Computed values

[HSE06] Ba2MgH6 (space group Fm-3m): calculated min. direct gap = 3.38 eV, calculated band gap in the presence of spin-orbit coupling = 3.38 eV
[HSE06] CaAs2O6 (space group P-31m, no. 162): calculated min. direct gap = 5.97 eV